Simulation summary

| compound | space group | case | theory | volume per atom [Å³ per atom] |
|---|---|---|---|---|
| MgHfCuZn | F-43m, cubic | - | DFT-r2SCAN | 16.3 |
| ordered Hf0.5Ti0.5Au | P4mm, tetragonal | - | optB88-vdW | 18.3 |
| vanadium(III) sulfide (V2S3) | R-3c, rhombohedral | - | GAM | 16.1 |
| MgZrFe4 | F-43m, cubic | - | PET-OMat-S (machine-learned potential) | 13.6 |
| In2GaAsSb2 | P3m1, trigonal | +0.75% biaxial strain in the (0001) plane | DFT-PBEsol | 30.8 |
| BiInSe3 | R3m, rhombohedral | at 3 GPa | PET-OMat-S+D3(BJ) (machine-learned potential) | 25.0 |
| Au2CdPbS2Se2 | Fmm2, orthorhombic | - | DFT-HSE06 | 26.6 |
| Ra2LaPO6 | Fm-3m, cubic | - | DFT-PBEsol | 14.1 |